| Crystal | Symmetry | Case | Functional | Remark | Result |
|---|---|---|---|---|---|
| ZnAu2SnS4 | C2/m | - | r2SCAN | - | mass density 6.68 g cm⁻³; energy relative to competing phases 63 meV atom⁻¹; atomization energy per atom 3.33 eV per atom |
| CsAu2In3 | P-3m1 | - | r2SCAN | - | bulk modulus 31 GPa |
| MgZr2N3 | C2/m | (131) surface | r2SCAN | - | workfunction 2.26 eV |
| ReB | P-6m2 | (11-21) surface | r2SCAN | - | workfunction 4.22 eV |
| Ag3Au2In | R32 | - | r2SCAN | - | mass density 12.81 g cm⁻³; energy relative to competing phases 29 meV atom⁻¹; atomization energy per atom 3.08 eV per atom; DOS(E_F) 0.30 per eV per atom |
| FeTi6SbO16 | Pmmm | - | derived from displacements and Berry phases for the dielectric response (r2SCAN+U) | - | frequency of the softest polar mode 54 cm⁻¹ |
| ordered GaSn0.5Ge2.5 | P-42m | - | r2SCAN | - | formation enthalpy 0.09 eV per atom |
| CrF2 | P21/c | temperature: 300 | Boltzmann equation in PET-OMat, on a structure that the potential relaxed and DFT didn't | without scattering by spins | average lattice thermal conductivity at 300 K from the Boltzmann transport equation with a machine-learned potential 5.52 W/(m·K); κ_L along the highest-κ_L direction (BTE, MLIP, 300 K) 8.89 W/(m·K); κ_L along the lowest-κ direction at 300 K (MLIP, BTE) 2.73 W/(m·K); ratio of κ_L along the most conductive direction to that along the least conductive at 300 K (Boltzmann transport, ML interatomic potential) 3.26; mean lattice contribution to the thermal conductivity at 300 K with all elements monoisotopic (Boltzmann equation, machine-learnt potential) 5.52 W/(m·K); lattice thermal conductivity along the a axis at 300 K from the Boltzmann transport equation with a machine learning interatomic potential 6.19 W/(m·K) |
| Zr3S2 | P63/mmc | (10-13) surface | r2SCAN | - | workfunction 3.79 eV |
| AgO (silver(I,III) oxide) | P42/m | (101) surface | r2SCAN | - | workfunction 5.51 eV |
| TmTa4B10 | Cmmm | - | isotropic Eliashberg theory in r2SCAN | - | superconducting transition temperature from isotropic Eliashberg theory 2.6 K |
| InGaN2 | I-42d | temperature: 300 | Boltzmann equation in r2SCAN+rVV10 | - | direction-averaged lattice thermal conductivity κ_L at 300 K from dispersion-corrected r2SCAN 64.5 W/(m·K); smallest principal value of the lattice thermal conductivity tensor at 300 K from the Boltzmann transport equation with r²SCAN 61.71 W/(m·K); lattice thermal conductivity anisotropy ratio κ_max/κ_min at 300 K (BTE, r2SCAN) 1.07; mean relative spectral width of the phonon modes at 300 K from Boltzmann transport theory at the r²SCAN level 0.26 %; ratio of coherence conductivity κ_c to total lattice thermal conductivity κ_L at 300 K (BTE with the r2SCAN functional) 0.48 % |
| Tl2LaBr5 | Pnma | (211) surface | r2SCAN+rVV10 | - | surface energy σ 0.33 J/m² |
| La5AuTe4 | I4/m | - | r2SCAN | - | total magnetic moment per atom 0.00 μB/atom |
| Sc3TiRh4AsTe3 | I222 | - | r2SCAN+rVV10 | - | mass density 7.48 g cm⁻³; energy relative to competing phases 42 meV atom⁻¹; atomization energy per atom 5.38 eV per atom |
| TlAgCd2Te4 | Pmn21 | - | HSE06 | - | calculated smallest direct gap 0.75 eV |
| LaAsSe | Pnma | temperature: 600, bands: hse06, carriers: electrons, doping: 19 | r2SCAN's bands fitted to HSE06's (with spin-orbit coupling) | - | band gap used in the calculation (HSE06 with spin-orbit coupling) 0.91 eV |
| Fe8Os8Al28Si3 | P2 | - | r2SCAN | - | modulus of rigidity (G) 130 GPa; E 307 GPa |
| CaZrO2 | P63/mmc | - | HSE06 | - | calculated smallest direct gap 1.36 eV |
| Li2MgGa | F-43m | - | r2SCAN | - | mass density 2.62 g cm⁻³; energy relative to competing phases 8 meV atom⁻¹; atomization energy per atom 2.18 eV per atom; DOS(E_F) 0.28 per eV per atom |
| ordered ZnGeAs1.5P0.5 | C2 | - | Boltzmann equation in r2SCAN | - | ratio of coherence conductivity κ_c to total lattice thermal conductivity κ_L at 300 K (BTE with the r2SCAN functional) 0.47 %; lattice thermal conductivity anisotropy ratio κ_max/κ_min at 300 K (BTE, r2SCAN) 1.06; smallest principal value of the lattice thermal conductivity tensor at 300 K from the Boltzmann transport equation with r²SCAN 18.52 W/(m·K); mean relative spectral width of the phonon modes at 300 K from Boltzmann transport theory at the r²SCAN level 0.76 %; average lattice thermal conductivity at 300 K (r2SCAN) 19.2 W/(m·K) |
| In4Se3S | P63mc | - | strained cells' stresses (r2SCAN+rVV10) | - | longitudinal elastic stiffness given to AMSET 50 GPa |
| PdCu4Cd4In | R3m | - | r2SCAN, for the best-conducting or the mean polarisation | - | E_pl of the lowest plasmon mode (best-conducting or average polarization) 10.66 eV |
| Sr6BiS2ClF10 | I4mm | - | HSE06 with spin-orbit coupling | - | HSE06 spin splitting at the conduction band minimum 76 meV; HSE06 k-linear spin-splitting coefficient at the CBM 1.86 eV Å; HSE06 Rashba fraction of the CBM spin texture 16 %; proportion of conduction band edge spin polarization along one axis, HSE06 hybrid functional 87 %; overall proportion of CBM spin polarization along one axis from HSE06 50 %; ΔE_valley (VBM, HSE06) 0.000 meV |